Computed values

Calculations on a (10-10)-cut slab of Ba<sub>5</sub>Ca (approximately 13 Å in thickness, {11-20}-oriented in the parent hexagonal frame, lanthanum in place of the outermost barium) with DFT-PBEsol yield an electron work function of 2.86 eV.

With DFT-PBEsol, we obtain for the (100) surface of orthorhombic Ir<sub>3</sub>Zn [Imm2] (film thickness 4.1 Å) an electron work function of 4.81 eV.

With HSE12s, we obtain for the (001) surface of MgHf2S4 [C2/m] (11.0 Å film) an electron work function of 4.80 eV.

With DFT-HSE06, we obtain for the (110) surface of monoclinic La<sub>3</sub>Pt<sub>4</sub>Ge<sub>2</sub> [C2/m] (film thickness 8.0 Å) an electron work function of 3.32 eV.